Compound  Symmetry  Theory  Result
AuZnSb  P6$_{3}$mc, No. 186  PBEsol+D3(BJ)  theoretical energy gap 0.00 eV
KCs$_{2}$SbF$_{6}$  Fm-3m, No. 225  PBE0  optical absorption threshold at 10 per micron 6.144 eV; reflectance (589 nm) 4.723 %; real part of the complex refractive index at 589 nm 1.555; extinction coefficient k at 589 nm 0.000; real part of the complex refractive index at 193 nm 2.131; extinction coefficient k at 193 nm 0.686